formula; space group; system; functional; remark; volume per atom [Å3/atom]
O6 Sn1 Ti2; C2; +0.5% biaxial strain in the (001) plane; rigid-ion Morse (force field); doubtful: this method may have relaxed the cell to another structure than the given one; 20.8
Ga1 In1 N2; P3m1; -; DFT-LDA; -; 13.2